Calculated properties

[r2SCAN meta-GGA] AlBa2PPt6 (space group R-3m, no. 166): number of 3p electrons per phosphorus atom in filled states = 3.8, DOS-weighted average of E − EF over occupied P 3p states = -5.07 eV
[r2SCAN meta-GGA] GaIn5Pd6 (space group Cmmm, no. 65): number of 4s electrons per gallium atom in filled states = 1.1, DOS-weighted average of E − EF over occupied Ga 4s states = -7.45 eV, number of 4p electrons per gallium atom in filled states = 2.1, DOS-weighted average of E − EF over occupied Ga 4p states = -4.00 eV